Task: estimate the SevenNet-l3i5+D3(BJ) (machine-learned potential) result for Ti₂GeO₆ in #5 (remark: doubtful: the cell and its end members may not have kept one structure).
Answer: formation energy referenced to the P3221 phases of TiO₂ and GeO₂ -4.215 meV atom⁻¹

Task: estimate the PBE0 result for TiGe₂O₆ in #5 (remark: doubtful: it includes the strain energy of another functional's geometry).
Answer: formation energy referenced to the P3221 phases of TiO₂ and GeO₂ -1.355 meV atom⁻¹